Calculated properties

At the r2SCAN level, ZrTi<sub>2</sub>Nb<sub>2</sub>N<sub>5</sub> [R-3m, no. 166] shows an enthalpy of formation of -1.64 eV atom⁻¹. At the r2SCAN level, the (1 0 0) face of Gd<sub>2</sub>CrNiSi<sub>4</sub> [Pmmn, no. 59] shows a vacuum work function of 4.12 eV. At the r2SCAN level, SmCoGe [P4/nmm, no. 129] (remark: 4f moments left out) shows a maximum magnetic moment on an individual atom of 1.47 μ_B, a magnetization of 0.00 T, a magnitude of the spin polarization at the Fermi level of 0.00 % and an energy change from FM to the most stable non-FM ordering of -37 meV per magnetic atom. According to r2SCAN, Ta<sub>9</sub>B<sub>19</sub>N<sub>25</sub> [P3, no. 143] has an enthalpy of formation of -1.07 eV atom⁻¹.